Computed values

## beta-N4Si3, point defect As_{i}
G₀W₀@r2SCAN + r2SCAN relaxation energies results
remark: a lower state may be missing; a charge may not be stable; an unsure finite-size correction; the carriers may be the host's own; the host's gap may be too narrow; not converged with the cell's size; not checked against measurements
(3+/2+) thermodynamic transition level above the valence band edge: 0.33 eV

## Ta-for-B substitution in a suspended h-BN monolayer
r2SCAN+rVV10 results
remark: such values missed their lab check
(2+/1+) thermodynamic transition level above the valence band edge: -1.79 eV
(+2/+1) charge transition level relative to the vacuum level: -7.84 eV
(1+/0) thermodynamic transition level above the valence band edge: 1.95 eV
(+1/0) charge transition level relative to the vacuum level: -4.09 eV
(0/1−) thermodynamic transition level above the valence band edge: 4.54 eV
(0/-1) charge transition level relative to the vacuum level: -1.50 eV

## zinc-blende GeSi [F-43m], Li on Ge's site
r2SCAN with HSE06 band edges results
remark: not converged with the cell's size; a charge may not be stable
(1−/2−) thermodynamic transition level above the valence band edge: 0.85 eV
(1−/2−) thermodynamic transition level below the conduction band edge: 0.25 eV

## rhombohedral GeTe, point defect Co_{Ge}
r2SCAN+rVV10 with HSE06 band edges results
remark: spin-orbit coupling matters here, and is left out; less sure for a partly filled d or f shell; this method missed its lab check
(0/1−) thermodynamic transition level above the valence band edge: 0.06 eV
(0/1−) thermodynamic transition level below the conduction band edge: 0.66 eV

## quartz (O2Si) [P3221, #154], Va_{O}-Va_{Si}, total spin moment of 1 μB in the +1 charge state and 0 μB in the 0 charge state
DFT-HSE06 results
remark: one charge is never the lowest (negative U)
(1+/0) thermodynamic transition level above the valence band edge: 1.23 eV
(1+/0) thermodynamic transition level below the conduction band edge: 6.59 eV

## sapphire (Al2O3), point defect C_{Al}, ground-state structure at each charge state q
DD-r2SCAN results
remark: not checked against measurements
(1+/0) thermodynamic transition level above the valence band edge: 5.60 eV
shift per unit pressure of the (+1/0) defect level measured from the valence band edge, ET − EV: -14 meV/GPa
pressure derivative of the (+1/0) level depth below the conduction-band minimum: 64 meV/GPa

## 2H-MoSe2 [P63/mmc], As on Mo's site
r2SCAN+rVV10 with HSE06 band edges results
remark: not converged with the cell's size; a charge may not be stable; this method missed its lab check
(1+/0) thermodynamic transition level above the valence band edge: 0.09 eV
(1+/0) thermodynamic transition level below the conduction band edge: 1.31 eV

## an adatom of Se on free-standing monolayer SnSe (puckered)
rev-vdW-DF2 results
remark: such values missed their lab check
(2+/0) thermodynamic transition level above the valence band edge: -0.31 eV
(2+/0) thermodynamic transition level below the conduction band edge: 1.32 eV
(+2/0) charge transition level relative to the vacuum level: -4.84 eV
(0/2−) thermodynamic transition level above the valence band edge: 0.60 eV
(0/2−) thermodynamic transition level below the conduction band edge: 0.42 eV
(0/-2) charge transition level relative to the vacuum level: -3.94 eV

## Co interstitial in hydrogenated amorphous silicon nitride (a-SiN:H, 20 at.% H), cell average, taking the minimum-energy configuration from each cell
PBEsol on r2SCAN geometries results
remark: not checked against measurements; the glass is a bond-switching model; this method may prefer other sites
(0/1−) thermodynamic transition level above the valence band edge: 1.71 eV

## monoclinic HfO2, point defect Mn_{Hf}, ground-state structure at each charge state q
DFT-HSE06 results
remark: not checked against measurements
(1−/2−) thermodynamic transition level above the valence band edge: 2.84 eV
shift per unit pressure of the (-1/-2) defect level measured from the valence band edge, ET − EV: 29 meV/GPa
pressure derivative of the (-1/-2) level depth below the conduction-band minimum: -28 meV/GPa

## N on O's site in amorphous In-Zn oxide (In:Zn = 5:1), at an O site originally bonded to Zn at 1.90 Å, In at 2.09 Å, In at 2.22 Å
DFT-HSE06 results
remark: a learned potential made the glass; not checked against measurements, and a related check on crystals missed; one site in one model
(1+/1−) thermodynamic transition level above the valence band edge: 2.30 eV

## rhombohedral perovskite AlLaO3, point defect Va_{La}, ground-state structure at each charge state q
DD-r2SCAN results
remark: not checked against measurements
(1−/2−) thermodynamic transition level above the valence band edge: 1.11 eV

## molybdenum interstitial in amorphous SiO2, cell average, taking the minimum-energy configuration from each cell
DD-PBE0 on r2SCAN geometries results
remark: not checked against measurements; a learned potential made the glass
(3+/2+) thermodynamic transition level above the valence band edge: 2.44 eV

## ordered Hf0.5Zr0.5O2 [P-1, #2], point defect Al_{Zr}, ordered alloy
DFT-HSE06 results
remark: the host's gap may be too narrow; not checked against measurements
(1+/1−) thermodynamic transition level above the valence band edge: 1.25 eV
(1+/1−) thermodynamic transition level below the conduction band edge: 4.19 eV

## 2H-S2W, point defect La_{W}
r2SCAN+rVV10 with HSE06 band edges results
remark: not converged with the cell's size; less sure for a partly filled d or f shell; a charge may not be stable; this method missed its lab check
(2−/3−) thermodynamic transition level above the valence band edge: 1.46 eV
(2−/3−) thermodynamic transition level below the conduction band edge: 0.12 eV

## diamond cubic Si [Fd-3m], S on Si's site next to interstitial Ni, net spin 0 μB at charge 0 and 1 μB at charge -1, in a metastable form at charge 0
DD-r2SCAN results
remark: it has rearranged away from the named sites
(0/1−) thermodynamic transition level above the valence band edge: 0.71 eV
(0/1−) thermodynamic transition level below the conduction band edge: 0.44 eV

## 4H-CSi [P63mc, #186], point defect Cu_{C}, substitutional site 2a, coordination number 4 with Si ligands, mean bond length at the site 1.89 Å
r2SCAN with HSE06 band edges results
remark: less sure for a partly filled d or f shell; an unsure finite-size correction; a charge may not be stable; the host's gap may be too narrow; this method missed its lab check
(3+/2+) thermodynamic transition level above the valence band edge: 1.22 eV
(3+/2+) thermodynamic transition level below the conduction band edge: 1.92 eV

## wurtzite GaN [P63mc], Si on N's site, net spin 0 μB at charge +3 and 1 μB at charge +2
DD-r2SCAN results
remark: it has rearranged away from the named sites; one charge is never the lowest (negative U); the same atoms are lower as another defect
(3+/2+) thermodynamic transition level above the valence band edge: 1.63 eV
(3+/2+) thermodynamic transition level below the conduction band edge: 2.07 eV

## diamond-cubic Ge [Fd-3m, #227], N_{Ge}-Si_{Ge}, total spin moment of 1 μB in the 0 charge state and 0 μB in the -1 charge state
DFT-r2SCAN results
remark: this method missed its lab check
(0/1−) thermodynamic transition level above the valence band edge: 0.13 eV
(0/1−) thermodynamic transition level below the conduction band edge: 0.31 eV

## cubic O3Sc2 [Ia-3, #206], point defect P_{i}
DD-RSH-CAM results
remark: a lower state may be missing; the host's gap may be too wide; this method missed its lab check
(3+/1+) thermodynamic transition level above the valence band edge: 4.51 eV
(3+/1+) thermodynamic transition level below the conduction band edge: 2.77 eV
(1+/1−) thermodynamic transition level above the valence band edge: 4.81 eV
(1+/1−) thermodynamic transition level below the conduction band edge: 2.47 eV

## Cl on Se's site in free-standing monolayer 2H-WSe2
rev-vdW-DF2 results
remark: such values missed their lab check
(1+/0) thermodynamic transition level above the valence band edge: 1.09 eV
(1+/0) thermodynamic transition level below the conduction band edge: 0.50 eV
(+1/0) charge transition level relative to the vacuum level: -4.22 eV
(0/1−) thermodynamic transition level above the valence band edge: 1.52 eV
(0/1−) thermodynamic transition level below the conduction band edge: 0.08 eV
(0/-1) charge transition level relative to the vacuum level: -3.79 eV

## N2OSi2 [Cmc21, #36], point defect Va_{O}, total spin moment of 1 μB in the -1 charge state and 0 μB in the -2 charge state
DFT-r2SCAN results
remark: this method missed its lab check
(1−/2−) thermodynamic transition level above the valence band edge: 5.58 eV
(1−/2−) thermodynamic transition level below the conduction band edge: 0.05 eV

## amorphous indium zinc oxide (1:2 In:Zn) with one O replaced by N, parent site O, CN = 4: Zn (1.96 Å), In (2.22, 2.23, 2.26 Å)
DFT-HSE06 results
remark: a learned potential made the glass; not checked against measurements, and a related check on crystals missed; one site in one model
(1+/1−) thermodynamic transition level above the valence band edge: 1.11 eV

## corundum-type Ga2O3, point defect Zr_{Ga}
DD-RSH-CAM + a hydrogenic model with r2SCAN's band mass results
remark: less sure for a partly filled d or f shell; the host's gap may be too wide; this method missed its lab check
(1+/0) thermodynamic transition level above the valence band edge: 5.89 eV
(1+/0) thermodynamic transition level below the conduction band edge: 0.02 eV